First-principles data

Calculations on the surface step SiI* + H* → HI* + Si* on Si-terminated HfSi(210) (axes b < c < a) with optB88-vdW//rev-vdW-DF2 (remark: the same calculation in rev-vdW-DF2 missed its lab check; the path's real top is probably higher; only an estimate, as no saddle converged) yield an activation barrier from the separately adsorbed reactants of 1.23 eV. Calculations on the (Hf_{Si} + O_{i}) complex in beta-silicon nitride (charge -2, atom: Hf with 5 N at 2.00 to 2.95 Å and 1 O at 2.05 Å, part of the defect) with HSE06 ΔSCF on r2SCAN geometries (remark: such values missed their lab check, which had only other elements; the frozen core may make Hf's shifts 10 to 20% too large) yield a core-level Hf 4f binding-energy shift (relative to Hf on Si's site at charge 0) of -1.04 eV.